Simulation summary

Ti6ZnSn (space group P4/mmm), -0.75% biaxial strain parallel to (001) / PET-MAD-S 1.6 (machine-learned potential) / energy difference ΔE with respect to the unstrained lattice 0.403 meV per atom / average in-plane stress (tensile positive) -0.475 GPa